Computed values

HgCsHF6 [Cm] was studied in r²SCAN, where its magnetic moment equals 0.0 μB/atom. SnMgSb2 [I-42d] was studied in r2SCAN+rVV10, where its magnetic moment equals 0.0 μB/atom. SnHgCu2SeS3 [Cm] was studied in r2SCANh, where its magnetic moment equals 0.0 μB/atom. Within HSEsol, PbGe26Te27 [Fm-3m] is found to have a magnetic moment of 0.0 μB/atom. YSe2 [Immm] was studied in r2SCAN+rVV10, where its magnetic moment equals 0.0 μB/atom. Cd7Si8SbAs4P12 [P1] was studied in r2SCANh, where its magnetic moment equals 0.0 μB/atom. ScO2 [C2/m] was studied in HSE06, where its magnetic moment equals 0.0 μB/atom. Within r²SCAN, In3AsSe6 [Cm] is found to have a magnetic moment of 0.0 μB/atom. Within r²SCAN, InPd5Mn2 [Pbam] is found to have a magnetic moment of 1.2 μB/atom. Tl2Zr5C3 [R-3m] was studied in r²SCAN, where its magnetic moment equals 0.0 μB/atom. Within r²SCAN, Mn6HfGe6 [P6/mmm] is found to have a magnetic moment of 0.0 μB/atom. BiLiTe2 [R-3m] was studied in r2SCAN+rVV10, where its magnetic moment equals 0.0 μB/atom.